Computed values

| Formula | Case | Method | Remark | ¹¹⁵In NMR quadrupolar coupling parameter C_Q [MHz] |
|---|---|---|---|---|
| amorphous InGaZnO$_4$ with a low mass density of 4.75 g cm⁻³ | In atom (bonded to 5 O; 2.78 Å from the defect) at interstitial H (charge -1; as a hydroxyl; nearest metals Zn at 2.3 Å, In at 2.6 Å, In at 2.7 Å, In at 2.8 Å and Ga at 2.9 Å) | HSE06 on r2SCAN geometries | such values missed their lab check, which had only other elements; a learned potential made the glass; metals trap two of the electrons, and in HSE06 such forms are almost never as stable as charge +1; includes a lasting rearrangement of the glass; the sign means little, as η is near 1 | -87 |